interstitial H near SiO₂ on the (0001) and (000-1) faces of 4H-SiC, 1.0 Å into the 4H-SiC from interface 1, the Si face, (0001), of 4H-SiC against SiO2, bonded to 1 C + 1 Si at charge +1, bonded to 3 Si at charge -1 by hybrid DFT (HSE06) (remark: one site in one model; a metastable level; its depth differs with its charge; this method missed its lab check; includes rebonding) => vertical transition level for charge -1 to 0 above the VBM of 4H-SiC 0.46 eV, E_rel (q: -1 → 0, after the vertical transition) 0.81 eV, configuration coordinate displacement ΔQ for the 0/-1 transition 6.0 amu^½ Å